Computed values

SnGeO4 in Cmmm, Sn-site vanadium, 1 of 4 replaced | PBEsol+U | total spin magnetic moment of the cell 1.001 μ_B | largest local spin magnetic moment μ_spin 1.023 μ_B
chalcopyrite copper indium disulfide in I-42d, Cu-site Ni (Ni_Cu), 1 of 8 replaced | revPBE | total spin magnetic moment of the cell 1.074 μ_B | largest local spin magnetic moment μ_spin 0.761 μ_B